DFT results

Na2Ca2WO6 (space group C2/m) / HSE06 / calculated VBM–CBM gap 4.99 eV
Ca4Ti4GeSi3O20 (space group P1) / r2SCAN / C44 49.9 GPa / C55 65.6 GPa / C66 94.9 GPa / C14 -0.4 GPa / C15 0.4 GPa / C16 45.4 GPa
Cs2AgSnCl6 (space group I4/mmm) / r2SCAN+rVV10 / distance between the nearest tin and chlorine atoms 2.61 Å / distance between the nearest silver and chlorine atoms 2.63 Å / distance between the nearest cesium and chlorine atoms 3.71 Å
CaLa12Ni6 (space group Im-3) / r2SCAN / number of 5d electrons per lanthanum atom in filled states 2.3 / mean energy of the filled lanthanum 5d states measured from the Fermi level -1.44 eV / number of 4f electrons per lanthanum atom in filled states 0.1 / mean energy of the filled lanthanum 4f states measured from the Fermi level -1.42 eV / number of 3d electrons per nickel atom in filled states 8.8 / mean energy of the filled nickel 3d states measured from the Fermi level -2.11 eV